crystal; space group; theory; calculated band gap E_g [eV]
YInHf2O7; C2; AM05; 3.47